Computed values

Calculations on Mg$_2$TiGeO$_6$ in R3 ((0001) in-plane biaxial strain of +1.2%) with RPBE yield a strain-induced change in total energy of 3.302 meV atom⁻¹ and an average in-plane normal stress (+ tensile, − compressive) of 4.230 GPa.